First-principles data

formula	space group	case	method	remark	result
ZnInGaO4	R3m	Al on Ga's site, with the pure elements as reservoirs	rev-vdW-DF2 with HSE06 band edges	not checked against measurements	defect formation energy at mid-gap -2.93 eV; most stable charge state with the Fermi level at midgap 0.00 e
quartz (silicon(IV) oxide)	P3_221	gallium at the silicon position next to a hydrogen interstitial, charge 0, atom: O with 1 Si at 1.59 Å and 1 Ga at 1.77 Å, 1.8 Å from the defect	HSE06 ΔSCF on r²SCAN geometries	such values missed their lab check	O 1s core-level shift relative to the perfect crystal -1.10 eV
reaction Ru(C2H5)Cp(CO)2* → Ru(C2H5)Cp(CO)* + CO* on Ru(10-11)	-	-	harmonic transition-state theory on r²SCAN+rVV10//rev-vdW-DF2	the same calculation in rev-vdW-DF2 missed its lab check on barriers; a bond is so stretched that an adsorbate may be little more than its pieces; the saddle is mainly another motion than the bond's breaking	log10 of the reverse rate constant in s⁻¹ at 300 °C, per site at unit coverages -4.9
hydroxylated (-111) face of monoclinic-phase HfO2 with singly coordinated OH at 2.3 nm⁻² and bridging OH at 2.3 nm⁻²	-	band of the Hf-Cl stretch of Cl bonded to Hf (mixed with the skeletal bend at Hf bonded to seven O; 2 modes per cell) at the reacting site after the step O-HfCl3* + H2O → O-HfCl2(OH)* + HCl (earlier: HfCl4 binds at O-H and loses Cl as HCl), cell covering 1.3 square nanometres	rev-vdW-DF2	such values missed their lab check in r2SCAN+rVV10; the product may have lower forms; less sure, as it couples to atoms that were held	intensity-weighted mean harmonic frequency 347 cm^-1